{"formula": "α-cristobalite SiO2(101) with 4.9 single silanols per nm²", "case": "band of the Si-O stretch of OH bonded to Si (mixed with the motion of the slab's own bonds; the higher in wavenumber of 2 such; 3 modes per cell) at the reacting site before the step O-Hf(C5H5)2Cl* + H2O → O-Hf(C5H5)2(OH)* + HCl (earlier: HfCp2Cl2 binds at O-H and loses Cl as HCl), 1.6 nm² cell", "xc": "r²SCAN+rVV10", "remark": "not checked against measurements", "infrared intensity (per cell, field normal to the surface) [km/mol]": 80}
{"formula": "otherwise hydrogen-terminated Si(110) surface", "case": "band of the umbrella of CH3 bonded to Si (one mode per cell) at the reacting site after the step SiH3CH3(g) → SiH2CH3* + H* (at two bonded surface atoms (bare Ge and bare Ge)), cell area 1.3 nm²", "xc": "r²SCAN+rVV10", "remark": "not checked against measurements; the product may have lower forms", "infrared intensity (per cell, field normal to the surface) [km/mol]": 3.6}
{"formula": "hydroxylated α-Al2O3(0001) with a bridging OH density of 15.3 nm⁻²", "case": "band of the twist of CH2 bonded to C and Ru (mixed with the rock of CH3 bonded to C; rock of CH2 bonded to C and Ru; one mode per cell) at the reacting site after the step Ru(dmbd)(CO)3 → Ru(dmbd)(CO)2* + CO (dmbd = 2,3-dimethylbutadiene), cell area 1.4 nm²", "xc": "r²SCAN+rVV10", "remark": "not checked against measurements; the product may have lower forms", "infrared intensity (per cell, field normal to the surface) [km/mol]": 1.5}
{"formula": "InGaZnO4 (amorphous, surface OH: 6.9 nm⁻²)", "case": "band of the antisymmetric Ga-O stretch of O bonded to three Ga and Zn (mixed with the Zn-O stretch of O bonded to three Ga and Zn; one mode per cell) at the reacting site before the step O-GaMe2* + H2O → O-GaMe(OH)* + CH4 (earlier: GaMe3 binds at O-H and loses Me as CH4), cell area 1.2 nm²", "xc": "r²SCAN+rVV10", "remark": "not checked against measurements; one small patch, and a learned potential made the glass; less sure, as it couples to atoms that were held", "infrared intensity (per cell, field normal to the surface) [km/mol]": 0.1}
{"formula": "β-Si3N4(0001) with NH2 and NH coverages of 6.0 and 6.0 nm⁻²", "case": "band of the bend of NH bonded to two Si (the higher in wavenumber of 2 such; one mode per cell) at the reacting site after the step Ru(chd)(CO)3 → Ru(chd)(CO)2* + CO (chd = 1,3-cyclohexadiene), cell area 1.5 nm²", "xc": "rev-vdW-DF2", "remark": "not checked against measurements; the product may have lower forms", "infrared intensity (per cell, field normal to the surface) [km/mol]": 8.8}
{"formula": "AlN(10-10), with one OH on each top Al and one H on each top N", "case": "band of the bend of OH bonded to Al (the lower in wavenumber of 2 such; one mode per cell) at the reacting site after the step O-H* + MoO2Cl2 → O-MoO2Cl* + HCl, 0.9 nm² cell", "xc": "DFT (PBEsol)", "remark": "not checked against measurements; the product may have lower forms", "infrared intensity (per cell, field normal to the surface) [km/mol]": 11}
{"formula": "clean Mo(110) surface", "case": "band of the umbrella of CH3 bonded to three Mo (mixed with the antisymmetric deformation of CH3 bonded to three Mo; one mode per cell) at the reacting site before the step Me* + H* → CH4 (earlier: CH4 dissociates at a bond to H), cell area 1.1 nm²", "xc": "rev-vdW-DF2", "remark": "not checked against measurements", "infrared intensity (per cell, field normal to the surface) [km/mol]": 18}